Calculated properties

a tunnelling model on HSE06 + SOC predicts that boron incorporated in the film on the silicon site surrounded by 4 titanium and 4 silicon atoms (site 2) in sample 3 of silicon contacted with amorphous Ti₀.₅₀Si₀.₅₀ has a log10 of the specific contact resistivity in Ω·cm² of -7.95.